We ran transition-state theory on ωB97M-V//r²SCAN+rVV10 on the reaction O-Mn(EtCp)* + N2H4 → O-Mn(NHNH2)* + EtCpH (co-reactant's ligand exchange; following O-H* + Mn(EtCp)2 → O-Mn(EtCp)* + EtCpH; the grafted Mn is bonded to one O and one OH of the surface) on α-cristobalite SiO2(101) with 4.9 single silanols per nm² (1.63 nm² cell) (remark: r2SCAN+rVV10 missed its lab check on barriers; the products lie above the transition state) and found that its log10 of the reaction rate per free site in s⁻¹ from the gas at 1 Torr and 100 °C is -3.6, its log10 of the reaction rate per free site in s⁻¹ from the gas at 1 Torr and 200 °C is -2.8, its log10 of the reaction rate per free site in s⁻¹ from the gas at 1 Torr and 300 °C is -2.2, its log10 of the reaction rate per free site in s⁻¹ from the gas at 1 Torr and 400 °C is -1.7, its log10(k/s⁻¹) from the adsorbed state at 100 °C is -3.1 and its log10(k/s⁻¹) from the adsorbed state at 200 °C is 0.1.